InGaZnO4 with an amorphous structure, Ga atom (with a share of the trapped electrons; neighbours O at 1.86, 1.95 and 1.96 Å; nearest metal Zn at 2.80 Å; 3.11 Å from the defect) at an O vacancy holding one H (charge -1; as H on metal; the missing O was bonded to 2 Ga and 1 Zn; nearest metals Ga at 1.9 Å, Zn at 2.5 Å, Ga at 2.9 Å, Ga at 3.1 Å and In at 3.6 Å); r²SCAN (remark: such values missed their lab check; a learned potential made the glass; metals trap two of the electrons, and in HSE06 such forms are almost never as stable as charge +1; includes a lasting rearrangement of the glass; the sign means little, as η is near 1); quadrupole coupling C_Q of ⁷¹Ga: -13.9 MHz; field-gradient asymmetry η: 0.97